Calculated properties

LaO6SbSn (space group P312) by r²SCAN -> bulk modulus 140 GPa